reaction Co(acac)2* → Co(acac)* + acac* on Si-terminated CoSi2(111) precovered with 5.4 Cl per nm², 1.49 nm² cell, acac: acetylacetonate by rev-vdW-DF2 (remark: a lower path may have been missed; DFT didn't follow the whole path) => Co-O distance in the transition state (breaking bond) 2.15 Å, magnitude of the transition state's imaginary frequency (rigid slab) 68 cm-1, net Bader charge on the adsorbate in the transition state -0.96 e, zero-point correction to the forward barrier -0.05 eV
the reaction SiHCl3* → SiCl3* + H* on Si-terminated PtSi(011) (axes b < a < c) precovered with 5.1 F per nm², 1.58 nm² cell by rev-vdW-DF2 => Si-H distance in the transition state (breaking bond) 1.77 Å, magnitude of the transition state's imaginary frequency (rigid slab) 146 cm-1, net Bader charge on the adsorbate in the transition state 0.19 e, zero-point correction to the forward barrier -0.05 eV
monolayer Al2SSe2 in the α-In2Se3 structure with atomic sequence S–Al–Se–Al–Se from bottom to top, AbBaC-stacked polar form on the polar form's lattice, the polar form being the one with its fourfold metal below by LDA (remark: not checked against measurements) => energy relative to the polar form -3.73 meV per 5-atom cell
HfZrO4 (Pc), Y on Zr's site next to Y on Zr's site, polar orthorhombic phase, Hf and Zr in alternate (001) planes, charge 0, atom: O with 1 Hf at 1.99 Å and 2 Y at 2.11 to 2.21 Å, 2.1 Å from the defect by HSE06 ΔSCF on r2SCAN geometries (remark: such values missed their lab check) => core-level O 1s binding-energy shift (relative to the same site in the perfect crystal) -0.77 eV, core-level O 1s binding-energy shift (relative to the mean over O's sites in the perfect crystal) -1.00 eV
uncovered (0001) face of cobalt, Si atom (in SiH2; bonded to 2 H, and to 3 Co of the surface) of the adsorbed product of the step SiH2Cl* → SiH2* + Cl* (earlier: SiH2Cl2 dissociates at its bond to Cl), adsorbed at a surface density of 1.19 × 10¹⁴ per cm² by r2SCAN ΔSCF on r2SCAN+rVV10 geometries (remark: not checked against measurements; the product may have lower forms) => core-level Si 2p3/2 binding-energy shift (relative to Si bonded to 2 H and 2 Cl in gaseous SiH2Cl2, after adding the adsorbate-free surface's work function) -4.70 eV, initial-state part of the Si 2p3/2 shift (relative to Si bonded to 2 H and 2 Cl in gaseous SiH2Cl2, after adding the adsorbate-free surface's work function) -0.84 eV, final-state (screening) part of the Si 2p3/2 shift (relative to Si bonded to 2 H and 2 Cl in gaseous SiH2Cl2, after adding the adsorbate-free surface's work function) -3.86 eV
slab model of the orthorhombic Pca21 HfO2 (100) surface (free-standing, 6 cation layers), P ∥ c, 1 × (O → 2 Cl) per face, 25 Å² cell by r2SCAN+rVV10 (remark: not checked against measurements; the bare film is only metastable) => energy change from the bare film (per O replaced by 2 Cl, taking up HCl and giving off H2O, negative if favorable) -1.141 eV, change in ionisation energy from the bare film (from the bulk band edge, mean of both faces) 0.59 eV
H interstitial in amorphous In-Ga-Zn-O (In:Ga:Zn = 3:2:1), structure 2, 174 atoms per cell, EF = EC, μ = ½E(H2) by HISS (remark: a learned potential made the glass; not checked against measurements) => formation energy at the most stable site (charge +1) -0.91 eV
initially bare Ir(100), after adsorbing 3.4 Br per nm², reaction HBr(g) → Br(surface) + 1/2 H2(g), 1.18 nm² cell by rev-vdW-DF2//r2SCAN+rVV10 (remark: r2SCAN+rVV10 missed its lab check) => mean reaction energy (from zero up to this coverage) -1.56 eV
gaseous W(tBu)F5, name: (tert-butyl)pentafluorotungsten by G0W0@ωB97X-D3(BJ)//ωB97X-D3(BJ) (remark: not checked against measurements) => binding energy of occupied level 19 (counted from the highest, with levels of like energy grouped) 26.0 eV, binding energy of occupied level 20 (counted from the highest, with levels of like energy grouped) 36.2 eV, binding energy of occupied level 21 (counted from the highest, with levels of like energy grouped) 37.1 eV
the reaction SiClN(CH3)2* → N(CH3)2* + SiCl* on Sc/Si-terminated ScSi(010) (axes c < a < b) by harmonic transition-state theory on r2SCAN+rVV10//rev-vdW-DF2 (remark: the same calculation in rev-vdW-DF2 missed its lab check on barriers; further bonds break past the saddle) => log10 of the forward rate constant in s⁻¹ (200 °C) 5.8, log10 of the forward rate constant in s⁻¹ (300 °C) 7.1, log10 of the forward rate constant in s⁻¹ (400 °C) 8.0
interstitial Na in amorphous Sc2O3, total charge +1, sample mean over the set of cells by RPA on r2SCAN's orbitals (remark: not checked against measurements; a learned potential made the glass; a lower path may be missing; from 1 of 2 cells) => change from r2SCAN in the barrier to migrate 10 Å from its lowest site 0.09 eV
reaction Ru(MeCp)2* → Ru(MeCp)* + (MeCp)* on Ru(0001) precovered with 7.5 O per nm², surface cell area 1.59 nm² by optB88-vdW//rev-vdW-DF2 (remark: the same calculation in rev-vdW-DF2 missed its lab check on clean surfaces' barriers; the clean surface was searched harder than the layer; DFT didn't follow the whole path; the clean surface's value is doubtful) => energy of the transition state less that on the clean surface, both relative to the gas 0.33 eV